Computed values

baddeleyite-type hafnium oxide, Fe on the Hf site (Fe<sub>Hf</sub>), μ<sub>tot</sub>(q = 0) = 4 μB, μ<sub>tot</sub>(q = -1) = 5 μB by DD-r2SCAN (remark: the spin is unsure; from an extrapolated curve; such values missed their lab check) => relaxation energy (charge 0, from the geometry of charge -1) 0.86 eV, Huang Rhys factor (charge 0, from the geometry of charge -1) 23
β-silicon nitride (#176), Si vacancy (V<sub>Si</sub>), μ<sub>tot</sub>(q = -1) = 1 μB, μ<sub>tot</sub>(q = -2) = 0 μB by DD-r2SCAN (remark: such values missed their lab check) => relaxation energy (charge -1, from the geometry of charge -2) 0.95 eV, Huang Rhys factor (charge -1, from the geometry of charge -2) 14, effective phonon energy (charge -1, along the -1/-2 configuration coordinate) 58 meV, relaxation energy (charge -2, from the geometry of charge -1) 1.08 eV, Huang Rhys factor (charge -2, from the geometry of charge -1) 16, effective phonon energy (charge -2, along the -1/-2 configuration coordinate) 59 meV
aluminum nitride, Ni on the Al site (Ni<sub>Al</sub>), μ<sub>tot</sub>(q = -1) = 2 μB, μ<sub>tot</sub>(q = -2) = 1 μB by r2SCAN (remark: such values missed their lab check) => relaxation energy (charge -1, from the geometry of charge -2) 0.88 eV, Huang Rhys factor (charge -1, from the geometry of charge -2) 21, effective phonon energy (charge -1, along the -1/-2 configuration coordinate) 35 meV, relaxation energy (charge -2, from the geometry of charge -1) 0.60 eV, Huang Rhys factor (charge -2, from the geometry of charge -1) 16, effective phonon energy (charge -2, along the -1/-2 configuration coordinate) 28 meV
HZO (#7), W on the Hf site (W<sub>Hf</sub>), μ<sub>tot</sub>(q = -2) = 2 μB, μ<sub>tot</sub>(q = -3) = 1 μB by r2SCAN (remark: one charge is never the lowest (negative U); such values missed their lab check) => relaxation energy (charge -2, from the geometry of charge -3) 1.14 eV, Huang Rhys factor (charge -2, from the geometry of charge -3) 50, effective phonon energy (charge -2, along the -2/-3 configuration coordinate) 18 meV, effective phonon energy (charge -3, along the -2/-3 configuration coordinate) 16 meV
beta-Ga2O3 (C2/m), N on O's site, on the O site with 3 Ga neighbours at a mean 1.87 Å, net spin 1 μB at charge 0 and 0 μB at charge -1, in a metastable form at charge -1 by r2SCAN (remark: such values missed their lab check) => relaxation energy (charge 0, from the geometry of charge -1) 1.01 eV, Huang Rhys factor (charge 0, from the geometry of charge -1) 21, effective phonon energy (charge 0, along the 0/-1 configuration coordinate) 40 meV, relaxation energy (charge -1, from the geometry of charge 0) 1.03 eV, Huang Rhys factor (charge -1, from the geometry of charge 0) 21, effective phonon energy (charge -1, along the 0/-1 configuration coordinate) 42 meV
gallium nitride, Au on the Ga site (Au<sub>Ga</sub>), μ<sub>tot</sub>(q = 0) = 2 μB, μ<sub>tot</sub>(q = -1) = 1 μB by HISS (remark: such values missed their lab check) => relaxation energy (charge 0, from the geometry of charge -1) 0.48 eV, Huang Rhys factor (charge 0, from the geometry of charge -1) 18, effective phonon energy (charge 0, along the 0/-1 configuration coordinate) 20 meV, relaxation energy (charge -1, from the geometry of charge 0) 0.49 eV, Huang Rhys factor (charge -1, from the geometry of charge 0) 18, effective phonon energy (charge -1, along the 0/-1 configuration coordinate) 21 meV
α-alumina, O vacancy (V<sub>O</sub>), μ<sub>tot</sub>(q = +2) = 0 μB, μ<sub>tot</sub>(q = +1) = 1 μB by DD-r2SCAN (remark: such values missed their lab check) => relaxation energy (charge +2, from the geometry of charge +1) 1.64 eV, Huang Rhys factor (charge +2, from the geometry of charge +1) 26, effective phonon energy (charge +2, along the +2/+1 configuration coordinate) 57 meV, relaxation energy (charge +1, from the geometry of charge +2) 1.62 eV, Huang Rhys factor (charge +1, from the geometry of charge +2) 25, effective phonon energy (charge +1, along the +2/+1 configuration coordinate) 57 meV
alpha-quartz silica (#154), Ga on the Si site (Ga<sub>Si</sub>), μ<sub>tot</sub>(q = +1) = 2 μB, μ<sub>tot</sub>(q = 0) = 1 μB, q = 0 in a metastable atomic configuration by r2SCAN (remark: one charge would lose its carrier to a band; such values missed their lab check) => relaxation energy (charge +1, from the geometry of charge 0) 0.37 eV, Huang Rhys factor (charge +1, from the geometry of charge 0) 4.0, effective phonon energy (charge +1, along the +1/0 configuration coordinate) 29 meV, relaxation energy (charge 0, from the geometry of charge +1) 0.39 eV, Huang Rhys factor (charge 0, from the geometry of charge +1) 4.4, effective phonon energy (charge 0, along the +1/0 configuration coordinate) 36 meV
diamond cubic Si (Fd-3m), Zn on Si's site, net spin 1 μB at charge -1 and 0 μB at charge -2 by HSE06 (remark: this level is far from its measurements; such values missed their lab check) => relaxation energy (charge -1, from the geometry of charge -2) 0.12 eV, Huang Rhys factor (charge -1, from the geometry of charge -2) 5.3, effective phonon energy (charge -1, along the -1/-2 configuration coordinate) 23 meV, relaxation energy (charge -2, from the geometry of charge -1) 0.16 eV, Huang Rhys factor (charge -2, from the geometry of charge -1) 6.0, effective phonon energy (charge -2, along the -1/-2 configuration coordinate) 27 meV
4H-silicon carbide, interstitial Ag atom (Ag<sub>i</sub>), μ<sub>tot</sub>(q = +1) = 0 μB, μ<sub>tot</sub>(q = 0) = 1 μB by HISS (remark: one charge is never the lowest (negative U); from an extrapolated curve; such values missed their lab check) => relaxation energy (charge 0, from the geometry of charge +1) 1.58 eV
monoclinic zirconia (#14), S on the O site (S<sub>O</sub>), 3-coordinate O site, mean O–Zr bond length 2.09 Å, spin-only moments 1 μB (charge +1) and 0 μB (charge 0) by DD-r2SCAN (remark: it has rearranged away from the named sites; one charge is never the lowest (negative U); such values missed their lab check) => relaxation energy (charge +1, from the geometry of charge 0) 1.05 eV, Huang Rhys factor (charge +1, from the geometry of charge 0) 28, effective phonon energy (charge +1, along the +1/0 configuration coordinate) 32 meV, relaxation energy (charge 0, from the geometry of charge +1) 1.46 eV, Huang Rhys factor (charge 0, from the geometry of charge +1) 35, effective phonon energy (charge 0, along the +1/0 configuration coordinate) 37 meV
gallium phosphide, defect pair of O on the P site and Zn on the Ga site (O<sub>P</sub>–Zn<sub>Ga</sub>), μ<sub>tot</sub>(q = -1) = 1 μB, μ<sub>tot</sub>(q = -2) = 0 μB by DD-r2SCAN (remark: one charge is never the lowest (negative U); the pair isn't bound at some charges; such values missed their lab check) => relaxation energy (charge -1, from the geometry of charge -2) 1.24 eV, relaxation energy (charge -2, from the geometry of charge -1) 0.45 eV
gallium arsenide, Ti on the Ga site (Ti<sub>Ga</sub>), μ<sub>tot</sub>(q = 0) = 1 μB, μ<sub>tot</sub>(q = -1) = 2 μB by HSE06 (remark: such values missed their lab check) => relaxation energy (charge 0, from the geometry of charge -1) 0.09 eV, Huang Rhys factor (charge 0, from the geometry of charge -1) 4.2, effective phonon energy (charge 0, along the 0/-1 configuration coordinate) 19 meV, relaxation energy (charge -1, from the geometry of charge 0) 0.09 eV, Huang Rhys factor (charge -1, from the geometry of charge 0) 4.1, effective phonon energy (charge -1, along the 0/-1 configuration coordinate) 19 meV
IGZO (#10), N on the O site (N<sub>O</sub>), cation-ordered model, O sublattice site surrounded by 2 Ga + 2 Zn at 1.99 Å on average, spin moment 2 μB at charge +1 and 1 μB at charge 0, higher-energy local minimum at charge 0 by r2SCAN (remark: one charge is never the lowest (negative U); from an extrapolated curve; such values missed their lab check) => relaxation energy (charge +1, from the geometry of charge 0) 0.53 eV, Huang Rhys factor (charge +1, from the geometry of charge 0) 13
c-indium oxide, O vacancy (V<sub>O</sub>), μ<sub>tot</sub>(q = +2) = 0 μB, μ<sub>tot</sub>(q = +1) = 1 μB by r2SCAN (remark: one charge would lose its carrier to a band; such values missed their lab check) => relaxation energy (charge +2, from the geometry of charge +1) 0.43 eV, Huang Rhys factor (charge +2, from the geometry of charge +1) 12, effective phonon energy (charge +2, along the +2/+1 configuration coordinate) 23 meV, effective phonon energy (charge +1, along the +2/+1 configuration coordinate) 13 meV
germanium, substitutional Fe impurity (Fe<sub>Ge</sub>), μ<sub>tot</sub>(q = -1) = 5 μB, μ<sub>tot</sub>(q = -2) = 4 μB by HISS (remark: such values missed their lab check) => relaxation energy (charge -1, from the geometry of charge -2) 0.03 eV, Huang Rhys factor (charge -1, from the geometry of charge -2) 1.7, effective phonon energy (charge -1, along the -1/-2 configuration coordinate) 20 meV, relaxation energy (charge -2, from the geometry of charge -1) 0.03 eV, Huang Rhys factor (charge -2, from the geometry of charge -1) 1.7, effective phonon energy (charge -2, along the -1/-2 configuration coordinate) 20 meV